{"formula": "Sn4Cd5PbSe2Te8", "sg": "Amm2, #38", "xc": "PBEsol", "remark": "doubtful: the cell and its end members may not have kept one structure", "excess enthalpy over a mechanical mixture of I4/mmm Sn2Pb3SeTe4 and I4/mmm Sn2Cd3SeTe4 [meV/atom]": 8.369}